Relaxed structures from a DFT study of Mg at the (11-24)[1-100] symmetric tilt grain boundary in hcp Ru

They can include metastable forms and reference structures, such as a clean host or a free molecule. Learned potentials proposed many of the starting structures, and made any amorphous part.

A periodic cell (1 Mg and 119 Ru atoms), relaxed in r2SCAN with the first 20 atoms held:
120
Lattice="4.6836 -6.8859 0 4.6836 6.8859 0 0 0 25.7668" pbc="T T T"
Ru 4.286 -2.728 0
Ru 2.739 0.715 0
Ru 7.423 0.715 0
Ru 4.286 4.158 0
Ru 5.076 -5.179 1.162
Ru 1.949 -1.736 1.162
Ru 6.634 -1.736 1.162
Ru 5.076 1.707 1.162
Ru 4.274 -0.718 1.78
Ru 2.751 2.725 1.78
Ru 7.434 2.725 1.78
Ru 4.275 6.168 1.78
Ru 4.274 -0.718 23.987
Ru 2.751 2.725 23.987
Ru 7.434 2.725 23.987
Ru 4.275 6.168 23.987
Ru 5.076 -5.179 24.605
Ru 1.949 -1.736 24.605
Ru 6.634 -1.736 24.605
Ru 5.076 1.707 24.605
Ru 5.044 -3.054 2.614
Ru 1.982 0.387 2.616
Ru 6.665 0.388 2.612
Ru 5.044 3.831 2.615
Ru 4.255 -5.437 3.554
Ru 2.771 -1.993 3.554
Ru 7.453 -1.996 3.555
Ru 4.255 1.447 3.555
Ru 5.072 -0.932 4.331
Ru 1.952 2.51 4.331
Ru 6.635 2.515 4.329
Ru 5.072 5.955 4.329
Ru 4.299 -3.318 5.181
Ru 2.726 0.125 5.184
Ru 7.409 0.126 5.178
Ru 4.299 3.569 5.182
Ru 5.08 -5.691 6.001
Ru 1.946 -2.253 6.006
Ru 6.629 -2.247 6
Ru 5.079 1.189 6.005
Ru 4.29 -1.2 6.87
Ru 2.73 2.242 6.864
Ru 7.422 2.242 6.863
Ru 4.289 5.686 6.865
Ru 5.064 -3.575 7.685
Ru 1.956 -0.134 7.686
Ru 6.636 -0.131 7.672
Ru 5.068 3.31 7.685
Ru 4.301 -5.956 8.534
Ru 2.732 -2.514 8.543
Ru 7.416 -2.514 8.527
Ru 4.289 0.93 8.523
Ru 5.109 -1.442 9.328
Ru 1.911 2.006 9.328
Ru 6.608 1.992 9.314
Ru 5.105 5.434 9.312
Ru 7.406 -0.383 10.205
Ru 4.321 -3.838 10.256
Ru 2.693 -0.388 10.253
Ru 4.316 3.048 10.259
Ru 6.627 -2.778 11.038
Ru 5.068 0.708 11.012
Ru 5.074 -6.184 11.106
Ru 1.916 -2.724 11.107
Ru 4.258 -1.735 11.723
Ru 2.737 1.717 11.722
Ru 7.408 1.757 11.722
Ru 4.301 5.165 11.728
Ru 5.099 -4.167 12.884
Ru 1.934 -0.718 12.885
Mg 6.607 -0.689 12.884
Ru 5.07 2.687 12.884
Ru 4.258 -1.733 14.044
Ru 2.74 1.718 14.044
Ru 7.41 1.757 14.045
Ru 4.304 5.166 14.039
Ru 5.074 -6.183 14.662
Ru 6.63 -2.777 14.73
Ru 1.919 -2.724 14.661
Ru 5.068 0.708 14.756
Ru 4.322 -3.836 15.512
Ru 2.695 -0.386 15.515
Ru 4.317 3.049 15.509
Ru 7.408 -0.382 15.563
Ru 5.11 -1.441 16.441
Ru 1.913 2.007 16.438
Ru 6.61 1.993 16.453
Ru 5.106 5.436 16.456
Ru 4.302 -5.956 17.234
Ru 2.733 -2.514 17.225
Ru 7.417 -2.514 17.241
Ru 4.29 0.931 17.245
Ru 5.064 -3.573 18.081
Ru 1.959 -0.133 18.081
Ru 6.638 -0.13 18.095
Ru 5.068 3.312 18.081
Ru 4.291 -1.2 18.898
Ru 2.731 2.242 18.903
Ru 7.422 2.242 18.904
Ru 4.29 5.686 18.903
Ru 5.081 -5.689 19.766
Ru 1.948 -2.252 19.761
Ru 6.63 -2.246 19.768
Ru 5.079 1.19 19.762
Ru 4.301 -3.319 20.588
Ru 2.725 0.125 20.584
Ru 7.409 0.126 20.589
Ru 4.302 3.568 20.587
Ru 5.073 -0.932 21.436
Ru 1.953 2.511 21.436
Ru 6.636 2.515 21.438
Ru 5.074 5.955 21.439
Ru 4.255 -5.438 22.212
Ru 2.771 -1.994 22.213
Ru 7.454 -1.997 22.213
Ru 4.256 1.447 22.211
Ru 5.045 -3.055 23.153
Ru 1.982 0.387 23.151
Ru 6.665 0.388 23.155
Ru 5.045 3.831 23.152

A periodic cell (1 Mg and 119 Ru atoms), relaxed in r2SCAN with the first 20 atoms held:
120
Lattice="4.6836 -6.8859 0 4.6836 6.8859 0 0 0 25.7668" pbc="T T T"
Ru 4.286 -2.728 0
Ru 2.739 0.715 0
Ru 7.423 0.715 0
Ru 4.286 4.158 0
Ru 5.076 -5.179 1.162
Ru 1.949 -1.736 1.162
Ru 6.634 -1.736 1.162
Ru 5.076 1.707 1.162
Ru 4.274 -0.718 1.78
Ru 2.751 2.725 1.78
Ru 7.434 2.725 1.78
Ru 4.275 6.168 1.78
Ru 4.274 -0.718 23.987
Ru 2.751 2.725 23.987
Ru 7.434 2.725 23.987
Ru 4.275 6.168 23.987
Ru 5.076 -5.179 24.605
Ru 1.949 -1.736 24.605
Ru 6.634 -1.736 24.605
Ru 5.076 1.707 24.605
Ru 5.049 -3.055 2.619
Ru 1.987 0.39 2.616
Ru 6.67 0.391 2.612
Ru 5.048 3.833 2.615
Ru 4.265 -5.432 3.554
Ru 2.78 -1.992 3.553
Ru 7.463 -1.995 3.555
Ru 4.267 1.451 3.554
Ru 5.088 -0.938 4.342
Ru 1.964 2.51 4.335
Ru 6.649 2.507 4.341
Ru 5.087 5.956 4.33
Ru 4.318 -3.317 5.189
Ru 2.743 0.126 5.183
Ru 7.426 0.124 5.184
Ru 4.319 3.57 5.184
Ru 5.096 -5.696 6.009
Ru 1.965 -2.246 6
Ru 6.65 -2.248 6.008
Ru 5.101 1.193 6.005
Ru 4.316 -1.191 6.865
Ru 2.757 2.247 6.865
Ru 7.443 2.245 6.863
Ru 4.318 5.692 6.854
Ru 5.102 -3.567 7.703
Ru 1.983 -0.122 7.694
Ru 6.671 -0.137 7.696
Ru 5.097 3.31 7.696
Ru 4.328 -5.954 8.546
Ru 2.763 -2.517 8.525
Ru 7.435 -2.502 8.518
Ru 4.327 0.947 8.529
Ru 5.153 -1.441 9.306
Ru 1.955 1.988 9.344
Ru 6.643 2.004 9.317
Ru 5.137 5.427 9.297
Ru 2.713 -0.418 10.206
Ru 7.437 -0.387 10.211
Ru 4.341 -3.817 10.257
Ru 4.376 3.045 10.264
Ru 5.144 -6.126 11.111
Ru 1.952 -2.749 11.095
Ru 5.148 0.698 11.095
Mg 6.712 -2.833 11.38
Ru 4.287 -1.669 11.72
Ru 2.844 1.581 11.72
Ru 7.452 1.716 11.71
Ru 4.386 5.266 11.723
Ru 1.957 -0.746 12.851
Ru 5.079 2.726 12.88
Ru 4.989 -4.201 12.98
Ru 6.602 -0.628 12.96
Ru 4.259 -1.73 14.048
Ru 2.66 1.764 14.028
Ru 4.217 5.159 14.04
Ru 7.377 1.741 14.054
Ru 5.052 -6.195 14.696
Ru 1.899 -2.731 14.67
Ru 6.578 -2.728 14.691
Ru 5.041 0.714 14.684
Ru 4.275 -3.843 15.54
Ru 2.669 -0.387 15.484
Ru 7.342 -0.389 15.527
Ru 4.276 3.044 15.509
Ru 5.074 5.429 16.437
Ru 5.072 -1.444 16.453
Ru 1.882 1.996 16.455
Ru 6.558 1.995 16.452
Ru 4.264 -5.965 17.232
Ru 2.694 -2.512 17.226
Ru 7.383 -2.514 17.231
Ru 4.255 0.924 17.226
Ru 5.037 -3.572 18.083
Ru 1.928 -0.128 18.078
Ru 6.611 -0.128 18.084
Ru 5.034 3.315 18.078
Ru 4.262 -1.2 18.899
Ru 2.71 2.244 18.9
Ru 7.394 2.243 18.897
Ru 4.264 5.686 18.899
Ru 5.057 -5.693 19.763
Ru 1.924 -2.248 19.764
Ru 6.608 -2.247 19.768
Ru 5.056 1.198 19.763
Ru 4.283 -3.319 20.584
Ru 2.705 0.123 20.582
Ru 7.39 0.125 20.586
Ru 4.283 3.566 20.582
Ru 5.058 -0.931 21.436
Ru 1.939 2.511 21.436
Ru 6.622 2.51 21.434
Ru 5.058 5.955 21.434
Ru 4.244 -5.439 22.211
Ru 2.759 -1.998 22.21
Ru 7.443 -1.998 22.211
Ru 4.244 1.445 22.21
Ru 5.039 -3.054 23.152
Ru 1.976 0.388 23.152
Ru 6.659 0.388 23.153
Ru 5.038 3.832 23.153

A periodic cell (1 Mg and 119 Ru atoms), relaxed in r2SCAN with the first 20 atoms held:
120
Lattice="4.6836 -6.8859 0 4.6836 6.8859 0 0 0 25.7668" pbc="T T T"
Ru 4.286 -2.728 0
Ru 2.739 0.715 0
Ru 7.423 0.715 0
Ru 4.286 4.158 0
Ru 5.076 -5.179 1.162
Ru 1.949 -1.736 1.162
Ru 6.634 -1.736 1.162
Ru 5.076 1.707 1.162
Ru 4.274 -0.718 1.78
Ru 2.751 2.725 1.78
Ru 7.434 2.725 1.78
Ru 4.275 6.168 1.78
Ru 4.274 -0.718 23.987
Ru 2.751 2.725 23.987
Ru 7.434 2.725 23.987
Ru 4.275 6.168 23.987
Ru 5.076 -5.179 24.605
Ru 1.949 -1.736 24.605
Ru 6.634 -1.736 24.605
Ru 5.076 1.707 24.605
Ru 5.045 -3.053 2.614
Ru 1.98 0.392 2.619
Ru 6.664 0.386 2.621
Ru 5.045 3.827 2.627
Ru 4.259 -5.436 3.557
Ru 2.772 -1.985 3.558
Ru 7.451 -1.985 3.563
Ru 4.252 1.455 3.56
Ru 5.081 -0.925 4.323
Ru 1.956 2.514 4.343
Ru 6.637 2.518 4.341
Ru 5.073 5.96 4.333
Ru 4.301 -3.307 5.185
Ru 2.714 0.128 5.18
Ru 7.415 0.13 5.172
Ru 4.301 3.574 5.195
Ru 5.081 -5.674 6.019
Ru 1.945 -2.247 6.015
Ru 6.627 -2.237 6.026
Ru 5.08 1.186 6.028
Ru 4.276 -1.166 6.813
Ru 2.726 2.26 6.868
Ru 7.432 2.266 6.875
Ru 4.293 5.7 6.874
Ru 5.073 -3.598 7.675
Ru 1.974 -0.127 7.709
Ru 6.662 -0.089 7.658
Ru 5.078 3.342 7.711
Ru 7.442 -2.531 8.545
Ru 4.283 0.991 8.511
Ru 4.29 -5.954 8.561
Ru 2.713 -2.529 8.559
Mg 5.121 -1.419 9.302
Ru 1.914 2 9.328
Ru 6.592 1.974 9.327
Ru 5.116 5.449 9.336
Ru 4.318 -3.844 10.306
Ru 2.693 -0.38 10.292
Ru 7.44 -0.37 10.304
Ru 4.34 3.053 10.279
Ru 5.1 -6.182 11.113
Ru 1.945 -2.72 11.113
Ru 6.652 -2.762 11.165
Ru 5.109 0.715 11.157
Ru 4.348 -1.683 11.718
Ru 2.748 1.741 11.73
Ru 7.417 1.755 11.734
Ru 4.305 5.168 11.738
Ru 5.084 -4.178 12.907
Ru 1.937 -0.715 12.919
Ru 6.645 -0.722 12.903
Ru 5.086 2.72 12.889
Ru 4.267 -1.742 14.035
Ru 2.733 1.716 14.055
Ru 7.42 1.719 14.056
Ru 4.291 5.164 14.06
Ru 5.092 -6.185 14.676
Ru 1.932 -2.742 14.664
Ru 6.62 -2.74 14.661
Ru 5.087 0.695 14.661
Ru 4.323 -3.848 15.51
Ru 2.703 -0.407 15.509
Ru 7.382 -0.407 15.509
Ru 4.318 3.037 15.508
Ru 5.107 -1.463 16.432
Ru 6.594 1.98 16.447
Ru 1.912 1.981 16.45
Ru 5.11 5.426 16.453
Ru 4.293 -5.967 17.226
Ru 2.728 -2.526 17.224
Ru 7.412 -2.524 17.224
Ru 4.293 0.917 17.222
Ru 5.066 -3.579 18.076
Ru 1.958 -0.138 18.078
Ru 6.639 -0.137 18.077
Ru 5.063 3.306 18.077
Ru 4.289 -1.208 18.89
Ru 2.736 2.236 18.896
Ru 7.418 2.235 18.896
Ru 4.287 5.679 18.897
Ru 5.078 -5.696 19.762
Ru 1.946 -2.255 19.761
Ru 6.63 -2.253 19.762
Ru 5.078 1.189 19.761
Ru 4.3 -3.325 20.58
Ru 2.724 0.117 20.58
Ru 7.407 0.119 20.581
Ru 4.301 3.561 20.581
Ru 5.072 -0.937 21.432
Ru 1.953 2.506 21.433
Ru 6.636 2.507 21.433
Ru 5.073 5.949 21.433
Ru 4.255 -5.444 22.209
Ru 2.77 -2.001 22.209
Ru 7.454 -2.001 22.21
Ru 4.255 1.442 22.209
Ru 5.045 -3.056 23.151
Ru 1.981 0.388 23.152
Ru 6.664 0.387 23.151
Ru 5.044 3.83 23.152

A periodic cell (1 Mg and 119 Ru atoms), relaxed in r2SCAN with the first 20 atoms held:
120
Lattice="4.6836 -6.8859 0 4.6836 6.8859 0 0 0 25.7668" pbc="T T T"
Ru 4.286 -2.728 0
Ru 2.739 0.715 0
Ru 7.423 0.715 0
Ru 4.286 4.158 0
Ru 5.076 -5.179 1.162
Ru 1.949 -1.736 1.162
Ru 6.634 -1.736 1.162
Ru 5.076 1.707 1.162
Ru 4.274 -0.718 1.78
Ru 2.751 2.725 1.78
Ru 7.434 2.725 1.78
Ru 4.275 6.168 1.78
Ru 4.274 -0.718 23.987
Ru 2.751 2.725 23.987
Ru 7.434 2.725 23.987
Ru 4.275 6.168 23.987
Ru 5.076 -5.179 24.605
Ru 1.949 -1.736 24.605
Ru 6.634 -1.736 24.605
Ru 5.076 1.707 24.605
Ru 5.044 -3.052 2.615
Ru 1.983 0.39 2.615
Ru 6.666 0.392 2.614
Ru 5.044 3.834 2.616
Ru 4.255 -5.434 3.554
Ru 2.771 -1.993 3.558
Ru 7.457 -1.988 3.557
Ru 4.26 1.45 3.559
Ru 5.077 -0.925 4.33
Ru 1.956 2.516 4.331
Ru 6.637 2.518 4.332
Ru 5.075 5.961 4.332
Ru 4.302 -3.311 5.185
Ru 2.73 0.131 5.183
Ru 7.413 0.121 5.194
Ru 4.301 3.57 5.193
Ru 5.084 -5.68 6.006
Ru 1.954 -2.24 6.006
Ru 6.631 -2.243 6.008
Ru 5.081 1.203 6.012
Ru 4.294 -1.192 6.873
Ru 2.742 2.254 6.858
Ru 7.427 2.255 6.865
Ru 4.296 5.698 6.871
Ru 5.064 -3.563 7.683
Ru 1.964 -0.117 7.691
Ru 6.65 -0.117 7.693
Ru 5.077 3.323 7.67
Ru 4.301 -5.956 8.556
Ru 2.74 -2.505 8.558
Ru 7.422 -2.519 8.551
Ru 4.293 0.939 8.563
Ru 5.11 -1.431 9.316
Ru 1.921 2.019 9.305
Ru 6.604 2.014 9.315
Ru 5.116 5.456 9.332
Ru 2.719 -0.42 10.223
Ru 4.345 3.096 10.195
Ru 4.353 -3.827 10.282
Ru 7.411 -0.34 10.266
Ru 6.599 -2.665 11.049
Ru 5.025 -6.208 11.092
Ru 1.924 -2.718 11.121
Ru 5.136 0.696 11.084
Ru 4.292 -1.696 11.717
Mg 2.74 1.74 11.719
Ru 7.418 1.772 11.729
Ru 4.265 5.141 11.716
Ru 5.1 -4.168 12.921
Ru 1.935 -0.713 12.932
Ru 6.639 -0.723 12.896
Ru 5.073 2.735 12.927
Ru 4.275 -1.72 14.046
Ru 7.419 1.725 14.049
Ru 4.289 5.157 14.047
Ru 2.698 1.723 14.112
Ru 5.083 0.705 14.643
Ru 5.081 -6.189 14.658
Ru 1.933 -2.743 14.679
Ru 6.61 -2.736 14.657
Ru 4.314 -3.841 15.522
Ru 2.687 -0.411 15.518
Ru 7.38 -0.404 15.509
Ru 4.327 3.039 15.515
Ru 5.106 -1.462 16.441
Ru 6.593 1.979 16.446
Ru 1.907 1.982 16.453
Ru 5.101 5.427 16.451
Ru 4.287 -5.971 17.227
Ru 2.724 -2.528 17.231
Ru 7.409 -2.525 17.225
Ru 4.295 0.916 17.223
Ru 5.063 -3.587 18.068
Ru 1.954 -0.139 18.08
Ru 6.634 -0.141 18.075
Ru 5.062 3.305 18.074
Ru 4.286 -1.203 18.898
Ru 2.732 2.233 18.899
Ru 7.414 2.234 18.897
Ru 4.284 5.678 18.898
Ru 5.076 -5.696 19.764
Ru 1.944 -2.254 19.765
Ru 6.627 -2.254 19.762
Ru 5.076 1.19 19.764
Ru 4.299 -3.326 20.579
Ru 2.721 0.118 20.583
Ru 7.405 0.119 20.583
Ru 4.298 3.561 20.583
Ru 5.071 -0.938 21.432
Ru 1.951 2.506 21.432
Ru 6.635 2.505 21.432
Ru 5.071 5.948 21.432
Ru 4.254 -5.444 22.209
Ru 2.768 -2.001 22.211
Ru 7.451 -2.001 22.21
Ru 4.254 1.441 22.21
Ru 5.044 -3.055 23.152
Ru 1.98 0.387 23.152
Ru 6.663 0.386 23.151
Ru 5.045 3.83 23.152

A periodic cell (1 Mg and 119 Ru atoms), relaxed in r2SCAN with the first 20 atoms held:
120
Lattice="4.6836 -6.8859 0 4.6836 6.8859 0 0 0 25.7668" pbc="T T T"
Ru 4.286 -2.728 0
Ru 2.739 0.715 0
Ru 7.423 0.715 0
Ru 4.286 4.158 0
Ru 5.076 -5.179 1.162
Ru 1.949 -1.736 1.162
Ru 6.634 -1.736 1.162
Ru 5.076 1.707 1.162
Ru 4.274 -0.718 1.78
Ru 2.751 2.725 1.78
Ru 7.434 2.725 1.78
Ru 4.275 6.168 1.78
Ru 4.274 -0.718 23.987
Ru 2.751 2.725 23.987
Ru 7.434 2.725 23.987
Ru 4.275 6.168 23.987
Ru 5.076 -5.179 24.605
Ru 1.949 -1.736 24.605
Ru 6.634 -1.736 24.605
Ru 5.076 1.707 24.605
Ru 5.045 -3.052 2.613
Ru 1.982 0.39 2.613
Ru 6.667 0.389 2.613
Ru 5.043 3.834 2.611
Ru 4.259 -5.441 3.563
Ru 2.771 -2.002 3.562
Ru 7.457 -1.998 3.557
Ru 4.254 1.446 3.557
Ru 5.076 -0.933 4.333
Ru 1.959 2.508 4.335
Ru 6.638 2.507 4.335
Ru 5.074 5.953 4.337
Ru 4.303 -3.32 5.189
Ru 2.729 0.121 5.184
Ru 7.414 0.12 5.178
Ru 4.305 3.566 5.192
Ru 5.086 -5.694 6
Ru 1.949 -2.247 6.007
Ru 6.636 -2.248 6.006
Ru 5.075 1.2 6
Ru 4.294 -1.2 6.873
Ru 2.741 2.249 6.889
Ru 7.427 2.236 6.876
Ru 4.292 5.688 6.883
Ru 5.078 -3.563 7.689
Ru 1.969 -0.128 7.69
Ru 6.636 -0.108 7.651
Ru 5.067 3.315 7.688
Ru 4.316 -5.938 8.51
Ru 7.423 -2.545 8.54
Ru 2.749 -2.503 8.554
Ru 4.315 0.917 8.559
Ru 5.09 -1.472 9.323
Ru 1.913 1.981 9.336
Ru 6.602 2.027 9.304
Ru 5.141 5.415 9.329
Mg 7.389 -0.375 10.212
Ru 4.341 -3.851 10.275
Ru 2.708 -0.401 10.271
Ru 4.338 3.036 10.255
Ru 5.114 -6.18 11.128
Ru 1.936 -2.725 11.128
Ru 6.661 -2.751 11.228
Ru 5.064 0.689 11.152
Ru 4.303 -1.725 11.727
Ru 2.75 1.709 11.718
Ru 7.412 1.77 11.727
Ru 4.266 5.118 11.73
Ru 5.08 -4.167 12.895
Ru 1.943 -0.725 12.9
Ru 5.077 2.743 12.882
Ru 6.622 -0.705 12.951
Ru 7.407 1.722 14.038
Ru 4.28 -1.714 14.056
Ru 2.721 1.731 14.051
Ru 4.271 5.186 14.054
Ru 5.084 -6.18 14.661
Ru 1.927 -2.732 14.669
Ru 6.607 -2.732 14.676
Ru 5.074 0.717 14.663
Ru 4.311 -3.843 15.506
Ru 2.695 -0.393 15.51
Ru 7.379 -0.392 15.531
Ru 4.315 3.052 15.507
Ru 5.099 -1.452 16.45
Ru 6.588 1.99 16.441
Ru 5.104 5.434 16.449
Ru 1.905 1.992 16.45
Ru 4.288 -5.96 17.224
Ru 2.724 -2.518 17.226
Ru 7.407 -2.52 17.227
Ru 4.287 0.928 17.225
Ru 5.058 -3.572 18.074
Ru 1.953 -0.131 18.077
Ru 6.634 -0.132 18.078
Ru 5.06 3.315 18.077
Ru 4.283 -1.2 18.898
Ru 2.73 2.242 18.898
Ru 7.412 2.242 18.896
Ru 4.283 5.685 18.896
Ru 5.074 -5.691 19.762
Ru 1.943 -2.248 19.762
Ru 6.626 -2.249 19.763
Ru 5.074 1.196 19.763
Ru 4.298 -3.32 20.581
Ru 2.72 0.123 20.581
Ru 7.404 0.123 20.581
Ru 4.298 3.566 20.581
Ru 5.07 -0.933 21.433
Ru 1.95 2.51 21.433
Ru 6.633 2.509 21.433
Ru 5.07 5.952 21.433
Ru 4.253 -5.44 22.209
Ru 2.768 -1.998 22.21
Ru 7.452 -1.997 22.21
Ru 4.253 1.445 22.21
Ru 5.044 -3.054 23.151
Ru 1.98 0.388 23.152
Ru 6.664 0.388 23.152
Ru 5.043 3.831 23.152

A periodic cell (1 Mg and 120 Ru atoms), relaxed in r2SCAN with the first 20 atoms held:
121
Lattice="4.6836 -6.8859 0 4.6836 6.8859 0 0 0 25.7668" pbc="T T T"
Ru 4.286 -2.728 0
Ru 2.739 0.715 0
Ru 7.423 0.715 0
Ru 4.286 4.158 0
Ru 5.076 -5.179 1.162
Ru 1.949 -1.736 1.162
Ru 6.634 -1.736 1.162
Ru 5.076 1.707 1.162
Ru 4.274 -0.718 1.78
Ru 2.751 2.725 1.78
Ru 7.434 2.725 1.78
Ru 4.275 6.168 1.78
Ru 4.274 -0.718 23.987
Ru 2.751 2.725 23.987
Ru 7.434 2.725 23.987
Ru 4.275 6.168 23.987
Ru 5.076 -5.179 24.605
Ru 1.949 -1.736 24.605
Ru 6.634 -1.736 24.605
Ru 5.076 1.707 24.605
Ru 5.043 -3.055 2.603
Ru 1.982 0.387 2.606
Ru 6.666 0.387 2.605
Ru 5.043 3.83 2.604
Ru 4.253 -5.442 3.542
Ru 2.77 -1.997 3.544
Ru 7.454 -1.999 3.543
Ru 4.253 1.444 3.542
Ru 5.073 -0.933 4.313
Ru 1.951 2.508 4.314
Ru 6.635 2.513 4.312
Ru 5.073 5.952 4.317
Ru 4.299 -3.322 5.16
Ru 2.722 0.122 5.164
Ru 7.409 0.12 5.163
Ru 4.299 3.565 5.165
Ru 5.08 -5.698 5.98
Ru 1.946 -2.252 5.984
Ru 6.628 -2.249 5.981
Ru 5.081 1.189 5.973
Ru 4.29 -1.206 6.833
Ru 2.73 2.248 6.83
Ru 7.427 2.239 6.828
Ru 4.287 5.676 6.846
Ru 5.064 -3.585 7.648
Ru 1.959 -0.131 7.669
Ru 6.639 -0.132 7.653
Ru 5.068 3.31 7.654
Ru 4.293 -5.976 8.496
Ru 2.735 -2.499 8.514
Ru 7.408 -2.522 8.515
Ru 4.277 0.916 8.454
Ru 5.088 -1.454 9.287
Ru 1.902 1.978 9.265
Ru 6.643 2.024 9.252
Ru 5.108 5.423 9.299
Ru 4.317 -3.882 10.204
Ru 7.403 -0.387 10.225
Ru 4.31 3.044 10.209
Ru 2.711 -0.394 10.265
Ru 5.158 0.713 10.814
Ru 5.076 -6.214 11.047
Ru 1.919 -2.747 11.076
Ru 6.594 -2.707 11.053
Ru 4.271 -1.862 11.682
Ru 7.402 1.72 11.704
Ru 2.621 1.85 11.681
Ru 4.262 5.143 11.7
Ru 5.038 -4.203 12.885
Ru 1.831 -0.775 12.884
Ru 6.657 -0.747 12.884
Mg 4.131 0.297 12.884
Ru 5.107 2.757 12.884
Ru 4.272 -1.862 14.085
Ru 7.404 1.72 14.062
Ru 2.622 1.85 14.085
Ru 4.262 5.142 14.066
Ru 5.076 -6.213 14.721
Ru 1.921 -2.746 14.692
Ru 6.596 -2.706 14.715
Ru 5.157 0.714 14.954
Ru 2.712 -0.393 15.502
Ru 7.404 -0.385 15.543
Ru 4.316 -3.881 15.564
Ru 4.309 3.045 15.559
Ru 5.088 -1.453 16.48
Ru 1.902 1.979 16.501
Ru 6.644 2.025 16.513
Ru 5.109 5.425 16.469
Ru 4.293 -5.975 17.272
Ru 2.735 -2.498 17.254
Ru 7.407 -2.521 17.253
Ru 4.277 0.916 17.314
Ru 5.064 -3.584 18.117
Ru 1.96 -0.131 18.098
Ru 6.641 -0.131 18.114
Ru 5.067 3.311 18.112
Ru 4.29 -1.207 18.934
Ru 2.729 2.248 18.937
Ru 7.426 2.239 18.939
Ru 4.288 5.675 18.921
Ru 5.08 -5.696 19.786
Ru 1.947 -2.252 19.783
Ru 6.629 -2.248 19.786
Ru 5.082 1.19 19.794
Ru 4.302 -3.323 20.608
Ru 2.722 0.122 20.604
Ru 7.409 0.12 20.604
Ru 4.301 3.564 20.603
Ru 5.073 5.952 21.45
Ru 5.073 -0.933 21.453
Ru 1.952 2.509 21.454
Ru 6.636 2.513 21.455
Ru 4.254 -5.443 22.224
Ru 2.771 -1.998 22.223
Ru 7.454 -1.999 22.225
Ru 4.253 1.443 22.225
Ru 5.044 -3.056 23.163
Ru 1.981 0.387 23.161
Ru 6.665 0.387 23.162
Ru 5.045 3.83 23.162

A slab (1 Mg and 119 Ru atoms, net moment 6 μB), relaxed in r2SCAN with the first 20 atoms held:
120
Lattice="4.6836 -6.8859 0 4.6836 6.8859 0 0 0 37.31" pbc="T T F"
Ru 4.282 -0.715 16.455
Ru 2.748 2.728 16.455
Ru 7.431 2.728 16.455
Ru 4.282 6.171 16.455
Ru 5.079 -5.176 17.073
Ru 1.951 -1.733 17.073
Ru 6.635 -1.733 17.073
Ru 5.079 1.71 17.073
Ru 4.288 -2.728 18.237
Ru 2.741 0.715 18.237
Ru 7.425 0.715 18.237
Ru 4.289 4.158 18.237
Ru 5.077 -5.18 19.399
Ru 1.953 -1.737 19.399
Ru 6.638 -1.737 19.399
Ru 5.076 1.706 19.399
Ru 4.279 -0.718 20.015
Ru 2.751 2.725 20.015
Ru 7.434 2.725 20.015
Ru 4.279 6.168 20.015
Ru 4.287 -1.723 6.493
Ru 2.743 1.72 6.493
Ru 7.427 1.72 6.493
Ru 4.287 5.163 6.493
Ru 5.059 -6.206 7.266
Ru 1.97 -2.763 7.266
Ru 6.654 -2.763 7.266
Ru 5.059 0.68 7.266
Ru 4.314 -3.807 7.983
Ru 2.715 -0.365 7.982
Ru 7.399 -0.365 7.982
Ru 4.314 3.078 7.983
Ru 5.087 -1.439 8.863
Ru 1.944 2.005 8.863
Ru 6.628 2.005 8.863
Ru 5.087 5.447 8.863
Ru 4.294 -5.95 9.701
Ru 2.736 -2.508 9.701
Ru 7.42 -2.508 9.701
Ru 4.294 0.935 9.701
Ru 5.073 -3.574 10.542
Ru 1.957 -0.13 10.541
Ru 6.641 -0.13 10.542
Ru 5.073 3.312 10.542
Ru 4.295 -1.191 11.364
Ru 2.735 2.251 11.364
Ru 7.418 2.251 11.365
Ru 4.295 5.694 11.364
Ru 5.086 -5.691 12.215
Ru 1.944 -2.248 12.215
Ru 6.628 -2.248 12.215
Ru 5.086 1.194 12.215
Ru 4.301 -3.311 13.053
Ru 2.728 0.132 13.053
Ru 7.412 0.132 13.053
Ru 4.301 3.574 13.053
Ru 5.075 -0.923 13.898
Ru 1.955 2.52 13.898
Ru 6.639 2.52 13.898
Ru 5.075 5.963 13.898
Ru 4.259 -5.429 14.676
Ru 2.771 -1.987 14.677
Ru 7.455 -1.987 14.677
Ru 4.259 1.457 14.677
Ru 5.048 -3.056 15.612
Ru 1.982 0.387 15.612
Ru 6.666 0.386 15.612
Ru 5.048 3.83 15.612
Ru 5.048 -3.055 20.857
Ru 1.984 0.385 20.858
Ru 6.667 0.388 20.855
Ru 5.046 3.831 20.856
Ru 4.259 -5.436 21.796
Ru 2.773 -1.99 21.793
Ru 7.455 -1.992 21.796
Ru 4.261 1.45 21.797
Ru 5.076 -0.932 22.578
Ru 1.956 2.512 22.579
Ru 6.639 2.516 22.574
Ru 5.076 5.956 22.574
Ru 4.303 -3.315 23.424
Ru 2.728 0.129 23.427
Ru 7.409 0.13 23.425
Ru 4.304 3.571 23.422
Ru 5.085 -5.682 24.243
Ru 1.946 -2.247 24.247
Ru 6.63 -2.236 24.244
Ru 5.087 1.197 24.249
Ru 4.301 -1.198 25.117
Ru 2.735 2.25 25.112
Ru 7.419 2.246 25.109
Ru 4.293 5.689 25.105
Ru 5.079 -3.588 25.939
Ru 1.956 -0.13 25.934
Ru 6.635 -0.134 25.941
Ru 5.078 3.303 25.934
Ru 4.298 -5.96 26.77
Ru 2.728 -2.51 26.767
Ru 7.413 -2.506 26.782
Ru 4.301 0.928 26.761
Ru 5.087 -1.439 27.62
Ru 1.95 2.016 27.62
Ru 6.632 1.992 27.614
Ru 5.084 5.443 27.583
Ru 4.289 -3.839 28.428
Ru 2.739 -0.368 28.449
Ru 4.289 3.062 28.445
Ru 7.412 -0.36 28.468
Ru 5.051 -6.193 29.313
Ru 6.665 -2.763 29.319
Ru 1.952 -2.734 29.311
Ru 5.059 0.693 29.283
Ru 4.26 -1.768 30.04
Ru 4.355 5.172 29.999
Ru 2.73 1.746 30.072
Ru 7.398 1.821 30.059
Ru 5.08 -4.109 30.792
Ru 1.954 -0.653 30.82
Ru 5.094 2.763 30.808
Mg 6.584 -0.674 31.147
